First-principles data

- HfGe2 in Cmcm, (110) surface, 11.0 Å film: GGA-PBEsol (remark: doubtful) density of states N(E) averaged over approximately EF ± 0.2 eV 0.424 states/eV per atom
- PdIrNb2, (110)-oriented film, ca. 8 Å thick, outermost niobium exchanged for tantalum: WC density of states N(E) averaged over approximately EF ± 0.2 eV 0.849 states/eV per atom
- rock-salt silver fluoride(001), 7.3-Å-thick slab: GGA-PBEsol density of states N(E) averaged over approximately EF ± 0.2 eV 0.277 states/eV per atom
- iridium monosilicide(010) in P2_1/c, 20.5-Å-thick slab: HSE density of states N(E) averaged over approximately EF ± 0.2 eV 0.121 states/eV per atom
- dinickel silicide(010) in Pmmn, 3.8-Å-thick slab: r2SCAN+rVV10 density of states N(E) averaged over approximately EF ± 0.2 eV 0.986 states/eV per atom
- Ta3Mo in Immm, (010) surface, 6.9 Å film: TASK (remark: doubtful) density of states N(E) averaged over approximately EF ± 0.2 eV 1.060 states/eV per atom
- Ga3MgCa(100) in I-4m2, 4.2-Å-thick slab: GGA-PBEsol density of states N(E) averaged over approximately EF ± 0.2 eV 0.437 states/eV per atom
- Au3Ge2(010) in P-1, 21.0-Å-thick slab: LDA density of states N(E) averaged over approximately EF ± 0.2 eV 0.357 states/eV per atom
- Ni2HoGe2(100) in I4/mmm, 4.0-Å-thick slab: GGA-PBEsol (remark: not the ground state) density of states N(E) averaged over approximately EF ± 0.2 eV 2.279 states/eV per atom, degree of spin polarisation around EF -66.69 %, maximum site-projected spin moment 3.466 Bohr magnetons
- AlZnY4, (101)-oriented film, ca. 10 Å thick, outermost yttrium exchanged for scandium: r²SCAN density of states N(E) averaged over approximately EF ± 0.2 eV 1.208 states/eV per atom
- AlHf4P in I422: MS1 density of states N(E) averaged over approximately EF ± 0.2 eV 0.396 states/eV per atom
- Heusler ScPd2In in Fm-3m, (110) surface, 9.2 Å film: r²SCAN density of states N(E) averaged over approximately EF ± 0.2 eV 0.450 states/eV per atom
- rhenium ditelluride(001) in Pa-3, 6.5-Å-thick slab: r²SCAN density of states N(E) averaged over approximately EF ± 0.2 eV 0.554 states/eV per atom
- AuLaGe, (11-20)-oriented film, ca. 9 Å thick, in the ordered crystal's own setting, outermost Au sites occupied by Ag: GGA-PBEsol density of states N(E) averaged over approximately EF ± 0.2 eV 0.696 states/eV per atom
- Al2Zn2Pd3(0001) in R-3m, 13.6-Å-thick slab: r²SCAN density of states N(E) averaged over approximately EF ± 0.2 eV 0.328 states/eV per atom
- Zr3IrNi2Zn3 in P-62m: vdW-DF2 density of states N(E) averaged over approximately EF ± 0.2 eV 0.781 states/eV per atom